Simulation summary

With r²SCAN, we obtain for Co-for-Ru substitution at the CSL interface of RuAl(110) and 3C-SiC(111) (Si-terminated) (site of lowest segregation energy, one solute atom per 1.64 nm², near-coincidence match of 13:20 surface cells, in-plane rotation 16.1°, misfit accommodated by straining SiC 0.8% and -1.3%) (remark: an idealized interface, with no sites tried inside the SiC) a shortest Co-Si distance from the solute of 2.42 Å, a shortest Co-Al distance from the solute of 2.56 Å, a shortest Co-Ru distance from the solute of 2.69 Å, a shortest Co-C distance from the solute of 3.18 Å, a Bader charge of the Co solute of -0.69 e and a Hirshfeld magnetic moment of the Co solute of 1.51 μB.